Calculated properties

r²SCAN+U gives rhombohedral Sr6YFe(BO3)6 [R-3] a ΔH_f of -3.10 eV atom⁻¹.

DD-r²SCANH with spin-orbit coupling predicts that Cs2BaPbCl6 [P21/c] has a calculated band gap of 6.08 eV.

r²SCAN gives orthorhombic Rb4SnO4 [P212121] (temperature: 300) a LTC in the direction of easiest heat flow at room temperature from the phonon Boltzmann equation at the r2SCAN level of 0.52 W/(m·K), a lattice contribution to the thermal conductivity at room temperature (directional average, single isotope per element, r2SCAN + BTE) of 0.49 W/(m·K), a proportion of heat-carrying phonon scattering due to four-phonon interactions in an r2SCAN BTE calculation at room temperature of 16.0 %, a r2SCAN BTE mean free path Λ_50 at 50% thermal conductivity accumulation at room temperature of 7.3 nm, a r2SCAN phonon thermal conductivity in the a direction at room temperature from Boltzmann transport theory of 0.48 W/(m·K) and a r2SCAN lattice thermal conductivity κ_L in the b direction at room temperature from the phonon Boltzmann equation of 0.52 W/(m·K).

Ziman's formula (on r²SCAN's electron-phonon coupling, with PBEsol's spin-orbit correction) gives orthorhombic TaMoCN [Pmm2] (spin-orbit: if heavy) a temperature coefficient of resistivity (TCR) due to electron-phonon scattering at room temperature of 0.501 % per K.